Compound & Case & Theory & Remark & Result \\
\hline
otherwise H-covered Si(110) & band of the bend of H bonded to two Si (one mode per cell) at the reacting site after the step SiH2CH3* → SiH* + CH4(g) (at two bonded surface atoms (Si-SiH2CH3 and Si-H)), 1.3 nm² cell & PBEsol & not checked against measurements; the product may have lower forms; rough, from few k-points & in-plane infrared intensity I_x + I_y per cell 1000 km/mol \\
SiO2 (amorphous, surface OH: 4.1 nm⁻²) & band of the Si-O stretch of OH bonded to Si (mixed with the motion of the slab's own bonds; the lower in wavenumber of 2 such; one mode per cell) at the reacting site after the step O-H* + SiMe3(NMe2) → O-SiMe2(NMe2)* + CH4, cell area 1.5 nm² & PBEsol & not checked against measurements; one small patch, and a learned potential made the glass; the product may have lower forms & per-cell infrared absorption intensity for light polarized normal to the surface 0.3 km/mol \\